At the r²SCAN level, MgTaCN (P4/mmm) shows an enthalpy of formation of -0.78 eV atom⁻¹.